Computed values

DFT (r2SCAN) run on orthorhombic Pd-Ni-Cu-Sn compound Pd4NiCuSn2 (space group Pmmm) finished: first-shell Ni bond distance (max.) = 2.802 angstrom
DFT (r2SCAN) run on orthorhombic lanthanum nickel oxide LaNiO3 (space group Imma), -4.5% (001) biaxial strain finished: first-shell Ni bond distance (max.) = 1.931 angstrom, (001) out-of-plane strain = 4.474 %
DFT (PBEsol) run on monoclinic Fe-Co-Ni compound Fe2Co5Ni5 (space group C2/m), +1% (010) biaxial strain finished: first-shell Ni bond distance (max.) = 2.512 angstrom, (010) out-of-plane strain = -1.165 %
DFT (PBEsol) run on monoclinic Mn-Co-Pd-Ni compound MnCoPd2Ni2 (space group P2/m), +0.75% axial strain in the [010] direction finished: first-shell Ni bond distance (max.) = 2.916 angstrom, average strain perpendicular to the loading direction = -0.255 %